Calculations on a Ga-on-P antisite defect (GaP) in zinc blende gallium(III) phosphide [F-43m] (net spin 3 μB at charge +1 and 2 μB at charge 0) with hybrid DFT (HSE06) (remark: the spin is unsure) yield a mass-weighted displacement ΔQ between the charge states (+1/0) of 2.37 amu^½ Å and a largest displacement of an atom between the charge states (+1/0) of 0.10 Å.
With hybrid DFT (HSE06), we obtain for the H–Ca complex (H_i–Ca_Al) in wurtzite aluminium nitride (net spin 1 μB at charge -1 and 0 μB at charge -2) (remark: one charge is never the lowest (negative U); the pair isn't bound at some charges) a mass-weighted displacement ΔQ between the charge states (-1/-2) of 1.58 amu^½ Å and a largest displacement of an atom between the charge states (-1/-2) of 0.25 Å.
With DFT (r2SCAN), we obtain for the H–Ca complex (H_i–Ca_Hf) in m-hafnium dioxide (net spin 1 μB at charge +2 and 0 μB at charge +1) (remark: the same atoms are lower as another defect; one charge would lose its carrier to a band) a mass-weighted displacement ΔQ between the charge states (+2/+1) of 2.81 amu^½ Å and a largest displacement of an atom between the charge states (+2/+1) of 0.25 Å.
Calculations on the vacancy–Zn complex (VGa–ZnGa) in indium gallium zinc oxide [P2/m] (with its cations ordered, net spin 1 μB at charge -1 and 0 μB at charge -2) with hybrid DFT (HSE06) (remark: one charge is never the lowest (negative U); the spin is unsure; the pair isn't bound at some charges) yield a mass-weighted displacement ΔQ between the charge states (-1/-2) of 6.31 amu^½ Å and a largest displacement of an atom between the charge states (-1/-2) of 0.61 Å.